PBEsol on HSE06 geometries predicts that the Cl_O-Zr_Al associate in α-aluminium oxide (R-3c) (charge 0, spin 1, about C1 symmetry, nucleus: Al with 6 O at 1.82 to 2.00 Å, 3.72 Å from the atom with the most spin) (remark: the ground state is unsure; the isotropic part lacks core polarization) has a ²⁷Al Fermi contact coupling A_iso of 15.5 MHz and an axial part b of the aluminum-27 hyperfine interaction (A∥ = A_iso + 2b) of 0.58 MHz.
PBEsol on HSE06 geometries gives the Ge_Al-V_N associate in wurtzite aluminum nitride (charge -3, spin 1/2, about Cs symmetry, nucleus: Al with 3 N at 1.91 to 1.92 Å and 1 Ge at 2.37 Å, 2.37 Å from the atom with the most spin) (remark: the isotropic part lacks core polarization) a ²⁷Al Fermi contact coupling A_iso of -12.2 MHz and an axial part b of the aluminum-27 hyperfine interaction (A∥ = A_iso + 2b) of 1.20 MHz.
r2SCAN on HSE06 geometries gives Al on Hf's site next to Al on Hf's site in monoclinic HfO2 (P21/c) (charge -1, spin 1/2, about C1 symmetry, nucleus: Al with 6 O at 1.87 to 2.03 Å, part of the defect, 1.92 Å from the atom with the most spin) (remark: this charge is never the stable one; the isotropic part lacks core polarization) a ²⁷Al Fermi contact coupling A_iso of -19.8 MHz and an axial part b of the aluminum-27 hyperfine interaction (A∥ = A_iso + 2b) of 0.85 MHz.
r2SCAN on HSE06 geometries predicts that the Al_La-F_O associate in hexagonal lanthanum(III) oxide (P-3m1) (charge 0, spin 1/2, on the O site with 6 La at a mean 2.73 Å, about C1 symmetry, nucleus: Al with 4 O at 1.79 to 1.81 Å, part of the defect, 3.95 Å from the atom with the most spin) (remark: the cell is far too small for this state; the isotropic part lacks core polarization) has a ²⁷Al Fermi contact coupling A_iso of 13.9 MHz and an axial part b of the aluminum-27 hyperfine interaction (A∥ = A_iso + 2b) of 0.37 MHz.
r2SCAN on HSE06 geometries predicts that the Al_Si-Y_Hf associate in hafnon (hafnium orthosilicate) (charge -1, spin 1/2, about Cs symmetry, nucleus: Al with 4 O at 1.70 to 1.79 Å, part of the defect, 1.79 Å from the atom with the most spin) (remark: the isotropic part lacks core polarization) has a ²⁷Al Fermi contact coupling A_iso of -24.5 MHz and an axial part b of the aluminum-27 hyperfine interaction (A∥ = A_iso + 2b) of 1.22 MHz.